Crystal; Symmetry; System; Theory; Remark; Result
3C-GaP; -; vacant P site, charge -2, spin 1/2, about C2 symmetry, nucleus: Ga with 3 P at 2.39 to 2.58 Å and 1 Ga at 2.73 Å, 3.25 Å from the atom with the most spin, mean of 2 alike; DD-PBE0 on HSE06 geometries; this charge is never the stable one; N↑ − N↓ in the atom's Voronoi cell 0.067 electrons
Au; Fm3̄m; Mo replacing Au at the peak of the γ-surface path for a 1/6[112̄] displacement on (111); r²SCAN; not checked against measurements; "segregation energy at the site closest to the fault plane (negative = bound) 0.088 eV; segregation energy at the lowest-energy site near the fault (negative = bound) 0.007 eV; Δγ per 1% of sites (dilute random solution estimate) 4.9 mJ/m²"
CH₃-functionalized a-SiO₂ with 4.1 Si-CH₃ sites per nm²; -; "C atom (in C5H8O2; bonded to O and 3 C; C-O 1.40 Å, C-C 1.50 to 1.52 Å) of reacted acetylacetone (enol) (turned into C6H11O2 (with CH3 from the slab, on Si)), adsorbate coverage of 0.69 per nm²"; r2SCAN ΔSCF on r2SCAN+rVV10 geometries; "not checked against measurements; one small patch, and a learned potential made the glass; other products may be lower"; "EB(C 1s) − EB(C 1s of Hacac gas, site bonded to O and 2 C with heavy atoms at 1.25, 1.43 and 1.50 Å) -1.81 eV; initial-state part of the C 1s shift (relative to C bonded to O and 2 C in gaseous Hacac, 1.25, 1.43 and 1.50 Å from its heavy neighbours) -1.04 eV; final-state (screening) part of the C 1s shift (relative to C bonded to O and 2 C in gaseous Hacac, 1.25, 1.43 and 1.50 Å from its heavy neighbours) -0.77 eV"
adsorbed CH₃CCHCCH₂ on Co/Si-terminated CoSi(100); -; -; RPBE//rev-vdW-DF2; the same calculation in rev-vdW-DF2 missed its lab check; E_form using CH₄ gas and H₂ gas as references 6.25 eV